Computed values

niobium trisulfide-HP, (101) face, S-terminated, with a half layer of S and NbS beneath by r²SCAN+rVV10 -> work function 5.8 eV
β-Si3N4 (space group P63/m), C on N's site next to P on Si's site by HSE06 hybrid DFT -> net spin moment (charge +2) 0 μB, net spin moment (charge +1) 1 μB, net spin moment (charge 0) 0 μB, net spin moment (charge -2) 0 μB
Sr2NF (space group Fd-3m), F vacancy by r²SCAN with HSE06 band edges -> emission width at 300 K (electron capture at charge +1) 0.42 eV
Bi2Mg2Ba (space group #139), (001) face, terminated by a half layer of Ba, with Bi beneath, from the bulk band edges by HSE06 hybrid DFT -> ionization potential 2.1 eV
KNb3O8 (space group Cmcm), interstitial O, in the growth that favours it most by r²SCAN with HSE06 band edges (remark: further charges may be stable) -> formation energy with Fermi level in mid gap 1.54 eV
bismuth thiophosphate (BiPS4) (space group #73), (112) face, terminated by 2 S, with a half layer of S and 2 S beneath, from the bulk band edges by HSE06 hybrid DFT -> electron affinity 4.6 eV
ZnTiB2O6 (space group #14), substitutional N on the O site, Wyckoff position 4e at (0.48, 0.54, 0.76) by r²SCAN with HSE06 band edges -> zero phonon line (electron capture at charge 0) 2.32 eV, relaxation energy (electron capture at charge 0) 1.08 eV, mean phonon energy (electron capture at charge 0) 94 meV, classical barrier to nonradiative capture (electron capture at charge 0) 0.36 eV, emission peak if radiative (electron capture at charge 0) 1.25 eV, emission width at 300 K (electron capture at charge 0) 0.77 eV
2H-molybdenum disulphide, substitutional Br on the S site by r²SCAN+rVV10 with HSE06 band edges -> emission width at 300 K (hole capture at charge 0) 0.19 eV
MnRh2O4 (space group Fd-3m) by r²SCAN+U -> volume 11 Å³ per atom
CdHg2MgSe4 (space group #121), (001) face, terminated by a half layer of Hg, with 2 Se beneath by r²SCAN+rVV10 -> tensile surface stress averaged over directions 0.2 N/m
Zr3Y5N8 (space group #166) by r2SCAN meta-GGA -> nearest neighbours (Zr–N) 2.31 Å, nearest neighbours (Y–N) 2.38 Å
Bi2Sr2O2S3 (space group #12), vacancy on the S sublattice, 4i site at (0.37, 0, 0.29), under the growth conditions most favorable for the defect by r²SCAN with HSE06 band edges (remark: further charges may be stable) -> formation energy with Fermi level in mid gap 1.47 eV
CrSrP2O7 (space group #14) by r²SCAN+U -> net magnetic moment 0.0 μB per atom
Sb2SeS2 (space group #62), (010) face, Sb2SeS2-terminated, with Sb2SeS2 beneath, from the bulk band edges by r²SCAN+rVV10 -> ionization potential 4.6 eV
aluminium fluoride (AlF3) (space group #221), (210) face, terminated by a half layer of AlF2, with F beneath, from the bulk band edges by r2SCAN meta-GGA -> electron affinity 3.3 eV
InY3O6 (space group #148), substitutional Mg on the Y site by r²SCAN with HSE06 band edges (remark: further charges may be stable) -> unpaired electrons (charge +1) 0.00, unpaired electrons (charge 0) 1, unpaired electrons (charge -1) 0.00